DFT results

TlInSiF6 [P3m1, No. 156] by r2SCAN+rVV10 -> density 5.72 g/cm³, energy above competing phases 7 meV/atom, cohesive energy 4.48 eV/atom
Ti2NbAl2 [R-3m, No. 166] by r2SCAN -> density 4.71 g/cm³, energy above competing phases 203 meV/atom, cohesive energy 4.80 eV/atom, states at Fermi level 0.77 per eV per atom
ordered Mg0.6Cd0.4O [R-3m, No. 166] by r2SCAN -> density 5.81 g/cm³, energy above competing phases 57 meV/atom, cohesive energy 4.38 eV/atom
CaMnZnP2 [P21/c] by r2SCAN -> density 3.85 g/cm³, cohesive energy 3.63 eV/atom
Y2SbO5 [P-1, No. 2] by r2SCAN+rVV10 -> density 5.81 g/cm³, energy above competing phases 37 meV/atom, cohesive energy 6.32 eV/atom
NbFe2Rh3 [Cmmm, No. 65] by r2SCAN -> density 10.46 g/cm³, energy above competing phases 21 meV/atom, cohesive energy 5.71 eV/atom, states at Fermi level 0.58 per eV per atom
LaYTe3 [C2/c, No. 15], spin-restricted by r2SCAN+rVV10 -> density 5.34 g/cm³, cohesive energy 4.92 eV/atom
KV3Si6O17 [Cc, No. 9] by r2SCAN+U+rVV10 -> density 2.41 g/cm³, energy above competing phases 42 meV/atom
InTi3N5 [Cmcm, No. 63] by r2SCAN -> density 5.77 g/cm³, energy above competing phases 127 meV/atom, cohesive energy 5.71 eV/atom
Ga2Se [P-3, No. 147] by r2SCAN+rVV10 -> density 5.29 g/cm³, energy above competing phases 57 meV/atom, cohesive energy 3.32 eV/atom, states at Fermi level 0.13 per eV per atom [experimental value: Ga2Se (phase not stated): density 5.02 g/cm³]
CaLaO2 [P4/nmm, No. 129] by r2SCAN -> density 5.60 g/cm³, energy above competing phases 40 meV/atom, cohesive energy 6.03 eV/atom, states at Fermi level 0.23 per eV per atom
ZrNbAl [Pmm2] by r2SCAN -> density 6.27 g/cm³, energy above competing phases 38 meV/atom, cohesive energy 5.59 eV/atom, states at Fermi level 0.79 per eV per atom
YRuGaSb3 [P1, No. 1], spin-restricted by r2SCAN+rVV10 -> density 7.04 g/cm³, cohesive energy 4.10 eV/atom, states at Fermi level 0.186 per eV per atom
α-TeO2 [P41212, No. 92] by r2SCAN+rVV10 -> density 6.06 g/cm³, cohesive energy 3.85 eV/atom [experimental value: density 6 g/cm³ (paratellurite, 293 K), cohesive energy 3.57 eV per atom (heats of formation)]
Ca3PaHf3TaO14 [R-3m, No. 166] by r2SCAN -> density 7.42 g/cm³, energy above competing phases 10 meV/atom, cohesive energy 7.25 eV/atom
TiPt3Sb5 [P63/mmc] by r2SCAN+rVV10 -> density 10.46 g/cm³, energy above competing phases 370 meV/atom, cohesive energy 4.41 eV/atom, states at Fermi level 0.53 per eV per atom
Sr2RuNbO6 [I4122] by r2SCAN -> density 6.12 g/cm³, cohesive energy 6.01 eV/atom, states at Fermi level 0.165 per eV per atom
Ni2Sc2O5 [Cmc21, No. 36] by r2SCAN+U -> density 5.21 g/cm³
Sr4Ni3C5 [C2/m, No. 12], spin-restricted by r2SCAN -> density 4.59 g/cm³, cohesive energy 5.12 eV/atom, states at Fermi level 0.206 per eV per atom
In2Ta2O5 [Immm, No. 71] by r2SCAN -> density 6.84 g/cm³, energy above competing phases 238 meV/atom, cohesive energy 6.05 eV/atom, states at Fermi level 0.28 per eV per atom
CuMg2NiO4 [Imma, No. 74] by r2SCAN+U -> density 5.19 g/cm³, energy above competing phases 68 meV/atom
AlV14N15 [R-3m] by r2SCAN -> density 6.21 g/cm³, energy above competing phases 34 meV/atom, cohesive energy 6.03 eV/atom, states at Fermi level 0.12 per eV per atom
BeMn2F6 [I41/acd, No. 142] by r2SCAN+U -> density 4.11 g/cm³, energy above competing phases 46 meV/atom
PtHg [P4/mmm, No. 123] by r2SCAN -> density 18.67 g/cm³, energy above competing phases 84 meV/atom, cohesive energy 3.08 eV/atom, states at Fermi level 0.24 per eV per atom